Computed values

According to GGA-PBEsol, Nb2CN [Pmm2] has a formation energy of -0.94 eV/atom. At the rev-vdW-DF2 level, MoHfCN [I$\bar{4}$m2] (remark: doubtful: it includes the strain energy of another functional's geometry) shows a formation energy of -0.88 eV/atom. According to GGA-PBEsol, intermetallic PtLiAu$_2$ [P2/m] has a formation energy of -0.26 eV/atom. According to rSCAN, Ga$_4$B$_2$N$_3$Sb$_3$ [Cm] (remark: doubtful: it includes the strain energy of another functional's geometry) has a formation energy of 0.05 eV/atom. Measurements on SiC (phase not stated) find a formation enthalpy of -65.3 kJ/mol (298 K). According to LAK, 2H-SiC [P63mc] (remark: doubtful: it includes the strain energy of another functional's geometry) has a formation energy of -0.30 eV/atom. At the GGA-PBEsol level, Ba2FeNbO6 [Amm2] (spins ferromagnetic) (remark: doubtful: it includes the strain energy of another functional's geometry) shows a formation energy of -2.56 eV/atom. According to PBE+D3(BJ), VSTe [P$\bar{3}$m1] has a formation energy of -0.63 eV/atom. According to GGA-PBEsol, Mg2TeS [Cm] has a formation energy of -1.10 eV/atom. At the rev-vdW-DF2 level, AlB$_3$N$_2$P$_2$ [P3m1] shows a formation energy of -0.12 eV/atom. According to rev-vdW-DF2, InPN$_2$ [Pmmn] has a formation energy of 0.27 eV/atom. According to LDA+SOC, intermetallic Au$_3$Cu$_5$Sn$_8$ [Pm] (remark: doubtful: it includes the strain energy of another functional's geometry) has a formation energy of -0.12 eV/atom. At the r²SCAN level, MnZnC2O6 [R-3] shows a formation energy of -1.69 eV/atom.